Simulation summary

DFT-r2SCAN gives Fe4P12Pa (space group Im-3, #204) a density of 5.88 g/cm³, an energy above competing phases of -17 meV/atom and a cohesive energy of 4.42 eV/atom.
r²SCAN+rVV10 gives BaCu2Se2SnTe2 (space group P3121, #152) (nonmagnetic calculation) a density of 5.70 g/cm³ and a cohesive energy of 3.77 eV/atom.